| Formula | Space group | Case | Method | Result |
|---|---|---|---|---|
| LaY3Se6 | P21/m | (30-1) surface, ending in Se over 2 Se | r²SCAN+rVV10 | Δz of surface Se (positive away from the slab center) -0.10 Å |
| La2IrO5 | I4/m | (121) surface, ending in O over O and LaIrO | r2SCAN | Δz of surface O (positive away from the slab center) -0.18 Å |
| stannite CuGaSe4Zn2 | I-42m | (001) face, terminated by a half-occupied layer of Zn over 2 Se | r2SCAN | Δz of surface Zn (positive away from the slab center) -1.26 Å |
| zircon-type AsO4Y | I4_1/amd | (100) face, terminated by O over YAsO2 | r2SCAN | Δz of surface O (positive away from the slab center) -0.02 Å |
| Ca2Ir2Si | C2/c | (110) face, terminated by Ca over Ir | r2SCAN | Δz of surface Ca (positive away from the slab center) -0.15 Å |
| Ir2Sr | Fd-3m | (111) face, terminated by a half-occupied layer of Ir over Sr | r2SCAN | Δz of surface Ir (positive away from the slab center) -0.37 Å |
| La2MnPt3Si4 | P-4m2 | (112) face, terminated by Pt over Si | r2SCAN | Δz of surface Pt (positive away from the slab center) -0.32 Å |
| GdTe2 | P4/nmm | (100) surface, ending in half a plane of GdTe2 over GdTe2 | r²SCAN+rVV10 | Δz of surface Gd (positive away from the slab center) -0.53 Å |
| HfO4Ti | P-1 | (-111) face, terminated by O over O and O | r2SCAN | Δz of surface O (positive away from the slab center) 0.07 Å |
| CuSeO4·5H2O | P-1 | (01-1) face, terminated by H (out of SeH) over OH (out of O2H), O (out of OH), H, H (out of OH), O (out of O2H), OH, Se (out of SeH) and H | r²SCAN+rVV10 | Δz of surface H (positive away from the slab center) -0.04 Å |
| B3Ge | Imma | (110) face, terminated by B over 2 B | r2SCAN | Δz of surface B (positive away from the slab center) -0.18 Å |
| L12 Al3Hf | - | (110) face, terminated by a half-occupied layer of Al over HfAl | r2SCAN | Δz of surface Al (positive away from the slab center) -0.08 Å |